Simulation summary

crystal & space group & system & theory & calculated largest gap near E$_{F}$ [eV] & calculated E$_{LUMO}$ − E$_{HOMO}$ [eV] \\
\hline
Be2 Ca1 N2 & I4/mcm & substitutional phosphorus impurity at the nitrogen site, 1/16 substitution & r2SCAN0 & 4.126 & 4.126 \\